Ta4C2SbAs [P-6m2] was studied in HSE12s, where its average DOS within approximately ±0.2 eV of the Fermi level equals 0.374 states/eV per atom.

Nb8Sn [I4/mmm] was studied in MS-B86bl, where its average DOS within approximately ±0.2 eV of the Fermi level equals 1.117 states/eV per atom.

Within DFT (PBEsol), Co3PtPd2 [C2/m] is found to have an average DOS within approximately ±0.2 eV of the Fermi level of 1.030 states/eV per atom, a near-E_F spin polarization of -70.11 %, a Hill shear modulus of 89.43 GPa, an E_Hill of 237.3 GPa, a largest atomic spin magnetic moment of 1.889 μB and a VRH Poisson's ratio of 0.327.

A (100) film of SrMnRhGe2 (about 8 Å thick, with Ti for the outermost Mn) was studied in HISS, where its average DOS within approximately ±0.2 eV of the Fermi level equals 0.365 states/eV per atom, its near-E_F spin polarization equals 15.05 % and its largest atomic spin magnetic moment equals 4.131 μB.

The (110) surface of Zr3Co2Ga4 [C2/m] (14.9 Å film) was studied in HSE06 hybrid DFT, where its average DOS within approximately ±0.2 eV of the Fermi level equals 0.379 states/eV per atom.

RhPd5(110) [P4/mmm] (7.7 Å thick) was studied in r²SCAN+D3(BJ)-ATM (remark: doubtful), where its average DOS within approximately ±0.2 eV of the Fermi level equals 1.913 states/eV per atom.

Fe3Pt4Ni2 [C2/m] was studied in r²SCAN+rVV10, where its average DOS within approximately ±0.2 eV of the Fermi level equals 0.600 states/eV per atom, its near-E_F spin polarization equals -56.92 % and its largest atomic spin magnetic moment equals 3.385 μB.

palladium(II) selenide(11-20) [R3m] (15.9 Å thick) was studied in rMS-RPBEl, where its average DOS within approximately ±0.2 eV of the Fermi level equals 0.376 states/eV per atom.

The (100) surface of Ca2Ir2Al3 [C2/m] (9.4 Å film) was studied in N12, where its average DOS within approximately ±0.2 eV of the Fermi level equals 0.589 states/eV per atom.

Mo2Ge3(001) [C2/m] (8.0 Å thick) was studied in DFT (PBEsol), where its average DOS within approximately ±0.2 eV of the Fermi level equals 0.808 states/eV per atom.

Within DFT (PBEsol), CoPd2(001) [I4/mmm] (11.1 Å thick) is found to have an average DOS within approximately ±0.2 eV of the Fermi level of 1.041 states/eV per atom, a near-E_F spin polarization of -65.77 % and a largest atomic spin magnetic moment of 2.055 μB.

The (10-10) surface of HfAu2Al [P63/mmc] (7.6 Å film) was studied in r²SCAN+SOC (remark: doubtful), where its average DOS within approximately ±0.2 eV of the Fermi level equals 0.520 states/eV per atom.

The (100) surface of NbIr [Pmma] (6.8 Å film) was studied in DFT (PBEsol), where its average DOS within approximately ±0.2 eV of the Fermi level equals 1.141 states/eV per atom.

Within DFT (PBEsol), Sc4PtNi2Au [R-3m] is found to have an average DOS within approximately ±0.2 eV of the Fermi level of 0.672 states/eV per atom.

The (110) surface of YScAgZn [F-43m] (9.8 Å film) was studied in AM05, where its average DOS within approximately ±0.2 eV of the Fermi level equals 0.910 states/eV per atom.

Within DFT (PBEsol), the (010) surface of Zr5NbC6 [C2/m] (4.9 Å film) is found to have an average DOS within approximately ±0.2 eV of the Fermi level of 0.477 states/eV per atom.

VCoSi(11-20) [P63mc] (7.7 Å thick) was studied in r²SCAN-L, where its average DOS within approximately ±0.2 eV of the Fermi level equals 1.031 states/eV per atom.

Within DFT (PBEsol), Ta2MoFe(110) [Fm-3m] (8.8 Å thick) is found to have an average DOS within approximately ±0.2 eV of the Fermi level of 0.877 states/eV per atom.

Within r²SCAN+SOC, iridium monoboride(11-20) [P-6m2] (13.6 Å thick) is found to have an average DOS within approximately ±0.2 eV of the Fermi level of 0.416 states/eV per atom.

Sc2Au2Zn3(100) [C2/m] (8.8 Å thick) was studied in mBEEF, where its average DOS within approximately ±0.2 eV of the Fermi level equals 0.689 states/eV per atom.

Ba3In4Ge2(010) [C2/m] (4.8 Å thick) was studied in HISS, where its average DOS within approximately ±0.2 eV of the Fermi level equals 0.690 states/eV per atom.

Within r²SCAN+rVV10, Pd5AgZn4(101) [P4/mmm] (11.4 Å thick) is found to have an average DOS within approximately ±0.2 eV of the Fermi level of 0.287 states/eV per atom.

Within HSE06 hybrid DFT, Zr2PdAl(110) [P4/mmm] (10.6 Å thick) is found to have an average DOS within approximately ±0.2 eV of the Fermi level of 0.486 states/eV per atom.

Ta6Ru5Rh(100) [C2/m] (6.2 Å thick) was studied in HSE06 hybrid DFT, where its average DOS within approximately ±0.2 eV of the Fermi level equals 0.617 states/eV per atom.

La3ZnAl3Si2(10-10) [P-62m] (6.2 Å thick) was studied in HISS, where its average DOS within approximately ±0.2 eV of the Fermi level equals 0.301 states/eV per atom.

Ta5Pd(010) [Cmmm] (13.5 Å thick) was studied in r2SCAN meta-GGA, where its average DOS within approximately ±0.2 eV of the Fermi level equals 1.041 states/eV per atom.

Sc3Rh4Cu(10-10) [R-3m] (3.8 Å thick) was studied in HSE12, where its average DOS within approximately ±0.2 eV of the Fermi level equals 0.306 states/eV per atom.

Within HSE06 hybrid DFT, Ti4AlSb(110) [C2/m] (10.2 Å thick) is found to have an average DOS within approximately ±0.2 eV of the Fermi level of 0.737 states/eV per atom.

WMo2Co2(100) [I4mm] (10.8 Å thick) was studied in r²SCAN+rVV10, where its average DOS within approximately ±0.2 eV of the Fermi level equals 0.746 states/eV per atom, its near-E_F spin polarization equals -21.92 % and its largest atomic spin magnetic moment equals 1.805 μB.

Ti2NbAl5(100) [I4/mmm] (9.8 Å thick) was studied in HISS, where its average DOS within approximately ±0.2 eV of the Fermi level equals 0.371 states/eV per atom.

CaPd2InGa(100) [P4/nmm] (8.7 Å thick) was studied in HSEsol, where its average DOS within approximately ±0.2 eV of the Fermi level equals 0.406 states/eV per atom.

Within DFT-LDA, Au2ZnGa2 [P-3m1] is found to have an average DOS within approximately ±0.2 eV of the Fermi level of 0.291 states/eV per atom.